First-principles data

* cubic HfPdSn(110) grown on tetragonal FeGa3(101): r²SCAN+rVV10 with HSE06 band edges valence band offset Ev(film) − Ev(substrate) 0.39 eV, conduction band offset Ec(film) − Ec(substrate) 0.05 eV
* hexagonal CdSe(10-10) grown on hexagonal GaS(0001): r²SCAN+rVV10 with HSE06 band edges valence band offset Ev(film) − Ev(substrate) 0.00 eV, conduction band offset Ec(film) − Ec(substrate) -0.82 eV
* orthorhombic MoO3(100) grown on cubic BP(110): r²SCAN+rVV10 with HSE06 band edges valence band offset Ev(film) − Ev(substrate) -2.40 eV, conduction band offset Ec(film) − Ec(substrate) -1.15 eV
* rhombohedral GaBO3(10-14) grown on tetragonal Sr4P2O(001): r²SCAN+rVV10 with HSE06 band edges valence band offset Ev(film) − Ev(substrate) -5.09 eV, conduction band offset Ec(film) − Ec(substrate) -0.69 eV